First-principles data

1. AgCuCdGeSe4 (I-4, no. 82): DFT (PBEsol) arithmetic mean of the Voigt and Reuss shear moduli 19.10 GPa, Young's modulus E in the Hill approximation 51.90 GPa, c11 78.66 GPa, c12 55.17 GPa, c13 53.11 GPa, c33 72.25 GPa
2. MgV2S4 (C2/m, no. 12): SevenNet-l3i5 (machine-learned potential) arithmetic mean of the Voigt and Reuss shear moduli 37.53 GPa, Young's modulus E in the Hill approximation 96.05 GPa, Voigt-Reuss-Hill Poisson ratio ν_VRH 0.280, polycrystalline P-wave velocity 5.842 km s⁻¹, v_t (polycrystal) 3.232 km s⁻¹, Debye temperature from elastic wave velocities 418.6 K
3. Ca2LaS3 (P-3m1): PET-OMat-S (machine-learned potential) arithmetic mean of the Voigt and Reuss shear moduli 39.43 GPa, Young's modulus E in the Hill approximation 97.60 GPa, c11 111.5 GPa, c12 32.39 GPa, c13 42.18 GPa, c33 101.5 GPa
4. caesium nitrate (R3m, no. 160): DFT (PBEsol) arithmetic mean of the Voigt and Reuss shear moduli 4.76 GPa, Young's modulus E in the Hill approximation 12.69 GPa, c11 27.89 GPa, c12 12.49 GPa, c13 10.81 GPa
5. ordered Mo0.5W0.5Au5 (C2/m, no. 12): EAM (force field) arithmetic mean of the Voigt and Reuss shear moduli 27.22 GPa, Young's modulus E in the Hill approximation 77.22 GPa, maximum zone-centre vibrational frequency of the computational cell 144.3 cm⁻¹, ΔE_mix vs. Cmmm WAu5 and Cmmm MoAu5 -1.481 meV per atom, Voigt-Reuss-Hill Poisson ratio ν_VRH 0.419, polycrystalline P-wave velocity 3.281 km s⁻¹
6. ordered Al2Se1.5S1.5 (Cm, no. 8): HSE06+D3(BJ) arithmetic mean of the Voigt and Reuss shear moduli 28.28 GPa, Young's modulus E in the Hill approximation 71.27 GPa, maximum zone-centre vibrational frequency of the computational cell 525.4 cm⁻¹, ΔE_mix vs. P3m1 Al2Se3 and P3m1 Al2S3 11.38 meV per atom, Voigt-Reuss-Hill Poisson ratio ν_VRH 0.260
7. RbAgTl2BrCl3 (Pm): PET-OMAD-S (machine-learned potential) arithmetic mean of the Voigt and Reuss shear moduli 4.69 GPa, Young's modulus E in the Hill approximation 12.68 GPa, Voigt-Reuss-Hill Poisson ratio ν_VRH 0.352, polycrystalline P-wave velocity 1.994 km s⁻¹, v_t (polycrystal) 0.952 km s⁻¹, Debye temperature from elastic wave velocities 100.8 K
8. Cs5RbCl2Br4 (C2/m, no. 12): MACE-MPA-0 (machine-learned potential) arithmetic mean of the Voigt and Reuss shear moduli 5.27 GPa, Young's modulus E in the Hill approximation 13.75 GPa, maximum zone-centre vibrational frequency of the computational cell 109.7 cm⁻¹, ΔE_mix vs. Immm Cs3ClBr2 and Immm Rb3ClBr2 2.489 meV per atom, Voigt-Reuss-Hill Poisson ratio ν_VRH 0.305, polycrystalline P-wave velocity 2.350 km s⁻¹
9. ZnCdGeSiAs4 (I-4, no. 82): MACE-MPA-0 (machine-learned potential) arithmetic mean of the Voigt and Reuss shear moduli 19.93 GPa, Young's modulus E in the Hill approximation 53.64 GPa, maximum zone-centre vibrational frequency of the computational cell 338.5 cm⁻¹, ΔE_mix vs. I-42m Zn2GeSiAs4 and I-42m Cd2GeSiAs4 4.754 meV per atom, Voigt-Reuss-Hill Poisson ratio ν_VRH 0.345, polycrystalline P-wave velocity 4.144 km s⁻¹
10. Ag3AuSe2 (R32, no. 155): PET-OMat-S (machine-learned potential) arithmetic mean of the Voigt and Reuss shear moduli 5.35 GPa, Young's modulus E in the Hill approximation 15.33 GPa, c11 64.79 GPa, c12 45.95 GPa, c13 22.84 GPa, c33 47.75 GPa
11. Ti4CoAg (P4/mmm): EAM (force field) (remark: doubtful: it relaxed to a cell whose proportions differ from the given one's by over 8%) arithmetic mean of the Voigt and Reuss shear moduli 35.40 GPa, Young's modulus E in the Hill approximation 95.75 GPa, c11 151.0 GPa, c12 65.89 GPa, c13 102.9 GPa, c33 131.1 GPa
12. Mg2VAs3 (Cmc21, no. 36): PET-OMAD-S (machine-learned potential) arithmetic mean of the Voigt and Reuss shear moduli 7.27 GPa, Young's modulus E in the Hill approximation 20.80 GPa, maximum zone-centre vibrational frequency of the computational cell 347.1 cm⁻¹, Voigt-Reuss-Hill Poisson ratio ν_VRH 0.430, polycrystalline P-wave velocity 4.048 km s⁻¹, v_t (polycrystal) 1.417 km s⁻¹
13. Li2ZnSiS2Se2 (C2): MACE-MPA-0 (machine-learned potential) arithmetic mean of the Voigt and Reuss shear moduli 19.32 GPa, Young's modulus E in the Hill approximation 49.87 GPa, Voigt-Reuss-Hill Poisson ratio ν_VRH 0.291, polycrystalline P-wave velocity 4.503 km s⁻¹, v_t (polycrystal) 2.446 km s⁻¹, Debye temperature from elastic wave velocities 293.7 K
14. Mg2NiPd (Fm-3m): PET-OMat-S (machine-learned potential) arithmetic mean of the Voigt and Reuss shear moduli 21.00 GPa, Young's modulus E in the Hill approximation 58.57 GPa, c11 94.63 GPa, c12 91.86 GPa, c44 63.48 GPa, Voigt-Reuss-Hill Poisson ratio ν_VRH 0.395
15. MgTiFe4 (F-43m): EAM (force field) arithmetic mean of the Voigt and Reuss shear moduli 74.75 GPa, Young's modulus E in the Hill approximation 193.7 GPa, c11 245.6 GPa, c12 113.8 GPa, c44 81.32 GPa, Voigt-Reuss-Hill Poisson ratio ν_VRH 0.295
16. NaZn2AlSe3S (Cm, no. 8): HSE06 hybrid DFT arithmetic mean of the Voigt and Reuss shear moduli 19.53 GPa, Young's modulus E in the Hill approximation 52.14 GPa, maximum zone-centre vibrational frequency of the computational cell 421.9 cm⁻¹, Voigt-Reuss-Hill Poisson ratio ν_VRH 0.335, polycrystalline P-wave velocity 4.482 km s⁻¹, v_t (polycrystal) 2.235 km s⁻¹
17. PtSe2Cl6 (P-1): PET-OMat-S+D3(BJ) (machine-learned potential) arithmetic mean of the Voigt and Reuss shear moduli 5.31 GPa, Young's modulus E in the Hill approximation 13.65 GPa, Voigt-Reuss-Hill Poisson ratio ν_VRH 0.284
18. Tl3IBr2 (Immm): BEEF-vdW arithmetic mean of the Voigt and Reuss shear moduli 5.50 GPa, Young's modulus E in the Hill approximation 14.38 GPa, Voigt-Reuss-Hill Poisson ratio ν_VRH 0.307, polycrystalline P-wave velocity 1.856 km s⁻¹, v_t (polycrystal) 0.980 km s⁻¹
19. Cu2SiS2Se (Imm2, no. 44): PET-OMAD-S (machine-learned potential) arithmetic mean of the Voigt and Reuss shear moduli 31.92 GPa, Young's modulus E in the Hill approximation 84.90 GPa, Voigt-Reuss-Hill Poisson ratio ν_VRH 0.330, polycrystalline P-wave velocity 5.254 km s⁻¹, v_t (polycrystal) 2.648 km s⁻¹, Debye temperature from elastic wave velocities 336.5 K
20. magnesium chromate(VI) (Cmcm, no. 63): DFT (PBEsol) arithmetic mean of the Voigt and Reuss shear moduli 44.04 GPa, Young's modulus E in the Hill approximation 108.5 GPa, Voigt-Reuss-Hill Poisson ratio ν_VRH 0.231, polycrystalline P-wave velocity 6.263 km s⁻¹, v_t (polycrystal) 3.703 km s⁻¹, Debye temperature from elastic wave velocities 532.1 K
21. Cs2PtI2Br2 (Pmm2, no. 25): SevenNet-0 (machine-learned potential) arithmetic mean of the Voigt and Reuss shear moduli 3.92 GPa, Young's modulus E in the Hill approximation 10.17 GPa, Voigt-Reuss-Hill Poisson ratio ν_VRH 0.297, polycrystalline P-wave velocity 1.781 km s⁻¹, v_t (polycrystal) 0.958 km s⁻¹, Debye temperature from elastic wave velocities 87.29 K
22. Ga2Al3P3As2 (R3m, no. 160): MACE-MPA-0 (machine-learned potential) arithmetic mean of the Voigt and Reuss shear moduli 40.34 GPa, Young's modulus E in the Hill approximation 104.4 GPa, c11 148.5 GPa, c12 59.34 GPa, c13 47.55 GPa, c33 155.8 GPa
23. Zr2SnSe3Te3 (P3m1, no. 156): r2SCAN+rVV10 arithmetic mean of the Voigt and Reuss shear moduli 16.41 GPa, Young's modulus E in the Hill approximation 41.44 GPa, c11 87.99 GPa, c12 25.28 GPa, c13 9.03 GPa, c33 33.72 GPa
24. KGeP (R3m, no. 160): PET-OMAD-S (machine-learned potential) arithmetic mean of the Voigt and Reuss shear moduli 24.07 GPa, Young's modulus E in the Hill approximation 59.20 GPa, c11 76.43 GPa, c12 20.92 GPa, c13 16.09 GPa, c33 70.05 GPa